Computed values

slab model of the monoclinic HfO2 (001) surface (P21/c, free-standing, 6 cation layers), clean surface by HSE06 on r2SCAN+rVV10 geometries (remark: not checked against measurements; the k-mesh can miss a band edge) -> electron affinity from the bulk CBM, averaged over both surfaces 2.84 eV
free-standing fluorite (Fm-3m) CeO2(100) slab with 7 cation layers, clean surface by HSE06 on r2SCAN+rVV10 geometries (remark: not checked against measurements; the k-mesh can miss a band edge) -> electron affinity from the bulk CBM, averaged over both surfaces 4.80 eV
a free-standing (001) film of 2 cation layers cut from monoclinic (P21/c) ZrO2, with 2 × (O replaced by 2 F) on each face per 27 Å² cell by r2SCAN+rVV10 (remark: not checked against measurements; the k-mesh can miss a band edge) -> electron affinity from the bulk CBM, averaged over both surfaces 5.57 eV
slab model of the monoclinic Hf0.5Zr0.5O2 (-111) surface (P21/c, free-standing, 2 cation layers), alternating Hf and Zr planes, 4 H2O adsorbed per 44 Å² cell on each surface by r2SCAN+rVV10 (remark: not checked against measurements; some molecules are loosely bound and turn easily; sensitive to the arrangement of H; the k-mesh can miss a band edge) -> electron affinity from the bulk CBM, averaged over both surfaces 1.18 eV
free-standing rutile (P42/mnm) GeO2(001) slab with 13 cation layers, clean surface by r2SCAN+rVV10 (remark: not checked against measurements; the k-mesh can miss a band edge) -> electron affinity from the bulk CBM, averaged over both surfaces 4.66 eV
freestanding AlN thin film with (0001) orientation and 6 cation layers derived from the wurtzite structure (P63mc), 2 each of Cl⁻ and H⁺ adsorbed on the positive and negative surfaces, respectively, per 2×2 cell of 33 Å² by HSE06 on r2SCAN+rVV10 geometries (remark: not checked against measurements; sensitive to the arrangement of H; the k-mesh can miss a band edge) -> depth of the bulk conduction band minimum below the vacuum level of the positive polar face 1.14 eV, electron affinity from the bulk CBM at the negative polar surface 2.24 eV
β-Ga2O3 film (C2/m phase, (001) orientation, free-standing, 6 cation layers), 2×1 slab supercell, top and bottom each binding 2 HCl per 37 Å² cell, (hkl) in the 12.2 × 3.0 × 5.8 Å setting by r2SCAN+rVV10 (remark: not checked against measurements; sensitive to the arrangement of H; the k-mesh can miss a band edge) -> electron affinity from the bulk CBM, averaged over both surfaces 5.17 eV
free-standing (100)-oriented anatase TiO2 film (I41/amd, 3 cation layers thick), clean surface by HSE06 on r2SCAN+rVV10 geometries (remark: not checked against measurements; it may have no barrier to the lower form; only metastable; the k-mesh can miss a band edge) -> electron affinity from the bulk CBM, averaged over both surfaces 4.08 eV
unsupported (01-12) slab of corundum-type α-Al2O3 (space group R-3c) containing 7 cation layers, hkl relative to a 4.8 Å × 4.8 Å × 13.0 Å cell, unpassivated by one-shot HSE06 on r2SCAN+rVV10 orbitals and geometries (remark: not checked against measurements; the k-mesh can miss a band edge) -> electron affinity from the bulk band edge for the surface with the higher vacuum level 1.87 eV, electron affinity measured from the bulk EC to the lower of the two surface vacuum levels -0.01 eV
freestanding ZnO thin film with (11-20) orientation and 10 cation layers derived from the wurtzite structure (P63mc), NH3 coverage of 1 per 29 Å² on each side by r2SCAN+rVV10 (remark: not checked against measurements; sensitive to the arrangement of H; the k-mesh can miss a band edge) -> electron affinity from the bulk CBM, averaged over both surfaces 3.13 eV
free-standing rutile (P42/mnm) SnO2(110) slab with 4 cation layers, in-plane lattice: relaxed, reference area: as cut, surfaces: bare by r2SCAN+rVV10 (remark: not checked against measurements; the k-mesh can miss a band edge) -> electron affinity from the bulk CBM, averaged over both surfaces 6.61 eV